Calculated properties

At the DFT-PBE level, orthorhombic ZnGeN2 (biaxially strained by +0.5% in the (001) plane) shows an energy relative to the unstrained cell of 0.517 meV/atom and a mean in-plane stress, positive in tension of 1.825 GPa.
According to DFT (r2SCAN), Ba4PbTi5O15 (No. 123) (-1% [110] uniaxial strain) has an energy relative to the unstrained cell of 1.290 meV/atom and a uniaxial stress, positive in tension of -3.007 GPa.
At the DFT-PBE level, 2H delafossite CuAlO2 (biaxially strained by -1.2% in the (0001) plane) shows an energy relative to the unstrained cell of 3.088 meV/atom and a mean in-plane stress, positive in tension of -4.186 GPa.
According to MACE-MPA-0 (machine-learned potential), sidorenkite (Na3MnCPO7) (-0.8% [010] uniaxial strain) has an energy relative to the unstrained cell of 0.192 meV/atom and a uniaxial stress, positive in tension of -0.628 GPa.
According to DFT (r2SCAN), ordered In0.5Ga0.5P0.5As0.5 (No. 156) (biaxially strained by -2.4% in the (0001) plane) has an energy relative to the unstrained cell of 13.67 meV/atom and a mean in-plane stress, positive in tension of -3.862 GPa.
According to rev-vdW-DF2, SnGe3Se4 (Pm) (+2% uniaxial strain along [100]) has an energy relative to the unstrained cell of 0.584 meV/atom and a uniaxial stress, positive in tension of 0.401 GPa.
At the DFT-PBE level, K3Na2Cl5 (Immm) (+1% uniaxial strain along [010], other dimensions held) shows an energy relative to the unstrained cell of 0.364 meV/atom and a uniaxial stress, positive in tension of 0.382 GPa.
According to PET-MAD-S 1.6 (machine-learned potential), ordered W0.75Mo0.25O3 (No. 38) (+2.4% [010] uniaxial strain) has an energy relative to the unstrained cell of 5.072 meV/atom and a uniaxial stress, positive in tension of 4.884 GPa.
According to MACE-MPA-0 (machine-learned potential), Sr2HfRuO6 (No. 12) (biaxially strained by -0.5% in the (100) plane) has an energy relative to the unstrained cell of 0.653 meV/atom and a mean in-plane stress, positive in tension of -1.593 GPa.
At the MACE-MPA-0 (machine-learned potential) level, Ba3In2O6 (No. 139) (-1.2% [001] uniaxial strain) shows an energy relative to the unstrained cell of 0.941 meV/atom and a uniaxial stress, positive in tension of -1.394 GPa.
According to DFT-PBEsol, ordered Mg0.6Zn0.4S (No. 71) (-2% [010] uniaxial strain) has an energy relative to the unstrained cell of 3.081 meV/atom and a uniaxial stress, positive in tension of -2.943 GPa.
At the DFT-PBEsol level, ordered GeS0.5Te0.5 (No. 8) (-4.5% [010] uniaxial strain) shows an energy relative to the unstrained cell of 12.48 meV/atom and a uniaxial stress, positive in tension of -3.790 GPa.
According to PET-OMAD-S (machine-learned potential), KSrVO4 (Pnma) (-1.5% biaxial strain in the (100) plane) has an energy relative to the unstrained cell of 2.548 meV/atom and a mean in-plane stress, positive in tension of -1.803 GPa.
At the MACE-MPA-0 (machine-learned potential) level, GeSi2N4 (No. 6) (biaxially strained by +3% in the (001) plane) shows an energy relative to the unstrained cell of 23.30 meV/atom and a mean in-plane stress, positive in tension of 10.54 GPa.
According to Stillinger-Weber (force field), ordered Hg0.5Zn0.5Se (No. 156) (sheared by +1.5% between the [11-20] and [1-100] axes) has an energy relative to the unstrained cell of 0.475 meV/atom and a shear stress of 0.402 GPa.
At the MACE-MPA-0+D3(BJ) (machine-learned potential) level, In2GaAlO6 (R3) (+1.5% uniaxial strain along [11-20]) shows an energy relative to the unstrained cell of 1.849 meV/atom and a uniaxial stress, positive in tension of 3.688 GPa.